Simulation summary

| Formula | Case | Theory | Length of the Zr–O bond to the leaving group [Å] |
|---|---|---|---|
| third intermediate in the aqueous cleavage of the Zr-O bond of Zr(OH)3-OZr(OH)3 (a cluster model of ZrO2) by two HF | 3 further explicit waters, etchant at 1 mol/L, its parts already together, a path on which the metal first binds the new group; at this point: with the bond whole and a new group other than water on the metal | B3LYP-D4/C-PCM | 2.169 |
| the third intermediate in the aqueous cleavage of the Zr-O bond of Zr(OH)3-OZr(OH)3 (a cluster model of ZrO2) by HO2⁻ (keeping its O-O bond) | 3 further explicit waters, etchant at 1 mol/L, a path on which the metal first binds the new group; at this point: with the bond whole and a new group other than water on the metal | B3LYP-D4/C-PCM | 2.184 |